Computed values

NaLiReCl6 (P-31c, #163) was studied in DFT-r2SCAN, where its electron occupation of the 5d subshell per rhenium atom equals 4.9, its centroid of the occupied Re 5d PDOS (E_VBM = 0) equals -3.01 eV, its electron occupation of the 3p subshell per chlorine atom equals 5.5 and its centroid of the occupied Cl 3p PDOS (E_VBM = 0) equals -2.79 eV.

Ti5TaNb6 (Cmmm) was studied in DFT-r2SCAN, where its electron occupation of the 3d subshell per titanium atom equals 2.8, its Ti 3d-band center vs. E_F (occupied states) equals -1.24 eV, its electron occupation of the 5d subshell per tantalum atom equals 4.1, its Ta 5d-band center vs. E_F (occupied states) equals -1.70 eV, its electron occupation of the 4d subshell per niobium atom equals 4.4 and its Nb 4d-band center vs. E_F (occupied states) equals -1.61 eV.

Within DFT-r2SCAN, AgPd2(PO4)2 (Fddd) is found to have an electron occupation of the 2p subshell per oxygen atom of 5.0 and an O 2p-band center vs. E_F (occupied states) of -4.29 eV.

Within DFT-r2SCAN, LiTlMgF6 (P42nm, #102) is found to have an electron occupation of the 6s subshell per thallium atom of 0.6, a centroid of the occupied Tl 6s PDOS (E_VBM = 0) of -4.53 eV, an electron occupation of the 6p subshell per thallium atom of 0.5, a centroid of the occupied Tl 6p PDOS (E_VBM = 0) of -2.40 eV, an electron occupation of the 2p subshell per fluorine atom of 5.7 and a centroid of the occupied F 2p PDOS (E_VBM = 0) of -1.43 eV.

Y2GaSi2 (P4/mbm, #127) was studied in DFT-r2SCAN, where its electron occupation of the 4d subshell per yttrium atom equals 2.2, its Y 4d-band center vs. E_F (occupied states) equals -2.65 eV, its electron occupation of the 4s subshell per gallium atom equals 1.2, its Ga 4s-band center vs. E_F (occupied states) equals -6.45 eV, its electron occupation of the 4p subshell per gallium atom equals 2.1 and its Ga 4p-band center vs. E_F (occupied states) equals -3.31 eV.

Within DFT-r2SCAN, BaAu2Al3 (Cmcm, #63) is found to have an electron occupation of the 5p subshell per barium atom of 5.9, a Ba 5p-band center vs. E_F (occupied states) of -14.06 eV, an electron occupation of the 5d subshell per gold atom of 9.6, an Au 5d-band center vs. E_F (occupied states) of -5.89 eV, an electron occupation of the 3p subshell per aluminum atom of 2.6 and an Al 3p-band center vs. E_F (occupied states) of -3.47 eV.

Within DFT-r2SCAN, LaNi4Al8 (I4/mmm, #139) is found to have an electron occupation of the 5d subshell per lanthanum atom of 2.8, a La 5d-band center vs. E_F (occupied states) of -2.83 eV, an electron occupation of the 4f subshell per lanthanum atom of 0.2, a La 4f-band center vs. E_F (occupied states) of -2.05 eV, an electron occupation of the 3d subshell per nickel atom of 8.9 and a Ni 3d-band center vs. E_F (occupied states) of -2.26 eV.

ZrNi4Ge2 (P42/mnm, #136) was studied in DFT-r2SCAN, where its electron occupation of the 4d subshell per zirconium atom equals 3.1, its Zr 4d-band center vs. E_F (occupied states) equals -2.63 eV, its electron occupation of the 3d subshell per nickel atom equals 8.9, its Ni 3d-band center vs. E_F (occupied states) equals -2.08 eV, its electron occupation of the 4s subshell per germanium atom equals 1.4 and its Ge 4s-band center vs. E_F (occupied states) equals -9.83 eV.

Within DFT-r2SCAN, Ir4PtIn5 (P4/mmm) is found to have an electron occupation of the 5d subshell per platinum atom of 9.1, a Pt 5d-band center vs. E_F (occupied states) of -3.60 eV, an electron occupation of the 5d subshell per iridium atom of 8.2, an Ir 5d-band center vs. E_F (occupied states) of -2.58 eV, an electron occupation of the 5s subshell per indium atom of 0.9 and an In 5s-band center vs. E_F (occupied states) of -7.24 eV.

Within DFT-r2SCAN, AgInF4 (P21/c, #14) is found to have an electron occupation of the 2p subshell per fluorine atom of 5.6 and a centroid of the occupied F 2p PDOS (E_VBM = 0) of -4.48 eV.

V2MnIr2CuGa2 (P-4m2) was studied in DFT-r2SCAN, where its electron occupation of the 3d subshell per vanadium atom equals 3.9, its V 3d-band center vs. E_F (occupied states) equals -2.42 eV, its electron occupation of the 3d subshell per manganese atom equals 5.7, its Mn 3d-band center vs. E_F (occupied states) equals -2.62 eV, its electron occupation of the 5d subshell per iridium atom equals 8.0 and its Ir 5d-band center vs. E_F (occupied states) equals -3.82 eV.

Ba2SbCl (Pnma) was studied in r2SCAN+rVV10, where its electron occupation of the 3p subshell per chlorine atom equals 5.8 and its centroid of the occupied Cl 3p PDOS (E_VBM = 0) equals -5.28 eV.